Within r²SCAN+rVV10, the reaction MoOF4 → MoF4* + O* on clean c-TaN(100), distorted (A = 1.54 nm² per cell) (remark: a structure isn't fully relaxed; the ideal slab's distortion is peculiar to this cell) is found to have a Bader partial charge on the reacting Ta atom in the transition-state structure of 2.17 e, a Bader partial charge on the reacting Mo atom in the transition-state structure of 1.46 e and a Bader partial charge on the reacting O atom in the transition-state structure of -1.04 e.